formula	symmetry	case	method	remark	result
clean In0.5Ga0.5As(110) surface	-	O atom (bonded to C, and to Ga of the surface) of intact adsorbed acetic acid, coverage 0.69 per nm²	PBEsol ΔSCF on r2SCAN+rVV10 geometries	not checked against measurements; the alloy is an ordered stand-in; less sure, as electrons probably drifted into a level that the hole pulls down	O 1s binding energy shift relative to O bonded to C in gas-phase AcOH -0.59 eV
monoclinic HfO2(001) sandwiched between TiN(111) electrodes	-	added O atom (bonded to 1 Hf at 1.97 Å and 3 Ti at 2.01 to 2.09 Å; 0.9 Å outside the electrode's outer plane) at interstitial O (0.9 Å outside the electrode's outer plane) in a stack	r2SCAN ΔSCF	atoms' shifts narrowly missed their lab check; one small model of the interface; the shift's zero is unsure by a few tenths of an eV	O 1s core-level binding-energy shift ΔEB from the mean peak position 3 to 5.5 Å from the metal in monoclinic HfO2(001) with the defect absent -0.27 eV
amorphous gallium zinc oxide with an atomic Ga:Zn ratio of 5:1	-	O atom (neighbours Ga at 1.77 Å (which has 4 O), Ga at 1.79 Å (4 O); 2.09 Å from the defect) at an O vacancy (charge +2; the missing O was bonded to 3 Ga; nearest metals Ga at 1.6 Å, Ga at 2.2 Å, Ga at 2.6 Å, Ga at 3.3 Å and Ga at 3.4 Å)	HSE06 ΔSCF on r2SCAN geometries	not checked against measurements; a learned potential made the glass; includes a lasting rearrangement of the glass; without the cell's charged background, about 0.2 eV higher per unit of positive charge	O 1s binding energy relative to the average for oxygen in the defect-free film -0.17 eV
amorphous InGaZnO_x (In/Ga/Zn molar ratio 1/1/4)	-	O atom (neighbours Ga at 1.91 Å (which has 4 O), Ga at 1.94 Å (4 O), Zn at 2.04 Å (4 O), In at 2.28 Å (5 O); 3.13 Å from the defect) at an O vacancy holding one H (charge +1; as H on metal; the missing O was bonded to 2 In and 2 Zn; nearest metals In at 1.9 Å, Zn at 2.0 Å, Zn at 2.2 Å, In at 3.0 Å and Ga at 3.0 Å)	LAK ΔSCF on r2SCAN geometries	not checked against measurements; a learned potential made the glass; without the cell's charged background, about 0.2 eV higher per unit of positive charge	O 1s binding energy relative to the average for oxygen in the defect-free film 0.82 eV
non-crystalline Ga2O3	-	O atom (neighbours Ga at 1.79 Å (which has 4 O), Ga at 1.87 Å (5 O), Ga at 1.99 Å (6 O)), defect-free, quenched sample 6	LAK ΔSCF on r2SCAN geometries	not checked against measurements; a learned potential made the glass	O 1s binding energy relative to the average for oxygen in the defect-free film -0.09 eV
bare anatase TiO2(101)	-	O atom (in C9H21O3Ti; bonded to C and Ti, and to Ti of the surface; one of 2 alike) of the adsorbed product of the step Ti(OiPr)4 → Ti(OiPr)3* + OiPr*, coverage 0.86 per nm²	r2SCAN ΔSCF on r2SCAN+rVV10 geometries	not checked against measurements; the product may have lower forms	oxygen 1s core-level binding-energy shift relative to O bonded to C and Ti in gaseous Ti(OiPr)4 0.69 eV; initial-state part of the O 1s shift (relative to O bonded to C and Ti in gaseous Ti(OiPr)4) 1.97 eV; final-state (screening) part of the O 1s shift (relative to O bonded to C and Ti in gaseous Ti(OiPr)4) -1.28 eV
amorphous SiO2 on amorphous InGaZnO4 (model 2)	-	O atom (bonded to 1 H at 0.99 Å, 1 Zn at 1.98 Å and 1 In at 2.01 Å; bonded to the added H; 0.9 Å into the amorphous InGaZnO4 from the interface) at a Ga vacancy with added H (charge 0; 1.3 Å into the amorphous InGaZnO4 from the interface) in a stack	r2SCAN ΔSCF on HSE06 geometries	atoms' shifts narrowly missed their lab check; one small model of the interface; includes a wider rearrangement of the stack; atoms move off their sites	O 1s XPS peak shift toward higher binding energy from the average position inside the amorphous InGaZnO4 before the defect is introduced 0.64 eV
amorphous In-Ga-Zn oxide (In:Ga:Zn = 5:1:6)	-	O atom (of a hydroxyl; neighbours Zn at 2.03 Å (which has 4 O), In at 2.28 Å (5 O), In at 2.28 Å (5 O); H at 0.986 Å; 0.99 Å from the defect) at an O vacancy holding two H (charge 0; as one H on metal and a hydroxyl; the missing O was bonded to 2 In and 1 Ga; nearest metals Ga at 1.9 Å, In at 2.3 Å, In at 2.5 Å, Zn at 3.2 Å and Zn at 3.8 Å)	LAK ΔSCF on r2SCAN geometries	a learned potential made the glass; it may ionize in a larger cell	O 1s binding energy relative to the average for oxygen in the defect-free film 1.26 eV
clean TiN(100) surface	-	O atom (in CH3O; bonded to C, and to Ti of the surface) of the adsorbed product of the step MeOH → OMe* + H* (MeOH dissociates at a bond to H), coverage 0.86 per nm²	RPBE ΔSCF on r2SCAN+rVV10 geometries	not checked against measurements; the program warned about the relaxation's electronic state; the product may have lower forms	core-level O 1s binding-energy shift (relative to O bonded to H and C in gaseous MeOH, after adding the adsorbate-free surface's work function) -5.32 eV
ordered Hf0.5Zr0.5O2	Pc, no. 7	nearest-neighbor H_i–Sc_Hf pair, polar orthorhombic phase, Hf and Zr in alternate (001) planes, charge -2, atom: O with 2 Zr at 2.10 to 2.40 Å, 1 Sc at 2.14 Å, 1 Hf at 2.22 Å and 3 O at 2.49 to 2.55 Å, 2.1 Å from the defect	PBEsol ΔSCF on r2SCAN geometries	such values missed their lab check	O 1s XPS chemical shift vs. the equivalent site in the defect-free crystal -0.49 eV; O 1s core-level shift with respect to the site-averaged pristine bulk value -0.72 eV
bare Rh(111)	-	O atom (in Cl2MoO; bonded to Mo, and to Rh of the surface) of reacted MoOCl4 (split into Cl2MoO (on Rh) and 2 × Cl (on Rh)), coverage 1.01 per nm²	r2SCAN ΔSCF on r2SCAN+rVV10 geometries	not checked against measurements; other products may be lower	O 1s binding energy shift relative to O bonded to Mo in gas-phase MoOCl4 (work function of the adsorbate-free surface added) -3.74 eV; O 1s BE shift, initial-state part (adsorbate-free surface WF added, reference: O bonded to Mo in gas-phase MoOCl4) -1.03 eV; O 1s BE shift due to final-state effects, referenced to O bound to Mo in MoOCl4 vapor (WF of the adsorbate-free surface added to the BE) -2.71 eV
pristine hexagonal La2O3(0001)	-	surface O atom (bonded to 4 La; 0.7 Å below the adsorbate-free surface's top heavy atom) beside reacted SiHMe3 (split into C3H9Si (on O) and H (on La)), coverage 0.83 per nm²	r2SCAN ΔSCF on r2SCAN+rVV10 geometries	its lab check passed, but had no case like this; the substrate's O line converged slowly; other products may be lower; a little less sure, as it converged slowly	O 1s binding energy shift relative to the substrate peak -0.02 eV; relaxation contribution to the O 1s chemical shift with respect to the substrate peak 0.12 eV